## W5Ag in Cmmm
BEEF-vdW results
electronic density of states near the Fermi level (within about 0.2 eV): 0.888 states/eV per atom

## RhCoMnHf in F-43m
mBEEF results
electronic density of states near the Fermi level (within about 0.2 eV): 0.385 states/eV per atom
average v_F: 4.472 10⁵ m/s
spin polarisation near the Fermi level: 52.84 %
maximum local spin moment: 3.906 Bohr magnetons

## AgNb5 in Cmmm
HSEsol results
electronic density of states near the Fermi level (within about 0.2 eV): 0.742 states/eV per atom

## LaScPt2Ga2 in P-3m1
optB88-vdW results
electronic density of states near the Fermi level (within about 0.2 eV): 0.621 states/eV per atom

## ZnFe2VN in P4/mmm
optB88-vdW results
remark: not the ground state
electronic density of states near the Fermi level (within about 0.2 eV): 1.132 states/eV per atom
spin polarisation near the Fermi level: 14.47 %
maximum local spin moment: 1.093 Bohr magnetons

## AlBAsSb in R3m, at 8 GPa
GGA-PBEsol results
electronic density of states near the Fermi level (within about 0.2 eV): 0.301 states/eV per atom
average v_F: 9.671 10⁵ m/s

## CuY3 in P4/mmm
LDA (VWN) results
electronic density of states near the Fermi level (within about 0.2 eV): 1.389 states/eV per atom
average v_F: 2.376 10⁵ m/s

## CdRh3 in P63/mmc
LDA results
remark: doubtful
electronic density of states near the Fermi level (within about 0.2 eV): 1.412 states/eV per atom

## Ag4ScY in Cmmm
HSE12s results
electronic density of states near the Fermi level (within about 0.2 eV): 0.345 states/eV per atom

## Al4CuNi2 in I4/mmm, on the lattice of Ni2CuZn4
r2SCAN+rVV10 results
electronic density of states near the Fermi level (within about 0.2 eV): 0.324 states/eV per atom
maximum local spin moment: 0.000 Bohr magnetons

## SnGe5 in P3m1, at 6 GPa
MS-B86bl results
electronic density of states near the Fermi level (within about 0.2 eV): 0.030 states/eV per atom

## Heusler Co2MnSi in Fm-3m
LDA results
electronic density of states near the Fermi level (within about 0.2 eV): 0.352 states/eV per atom
average v_F: 4.524 10⁵ m/s
spin polarisation near the Fermi level: 73.72 %
maximum local spin moment: 2.815 Bohr magnetons
experiment: ordered moment 3.57 μB (Heusler, for Mn)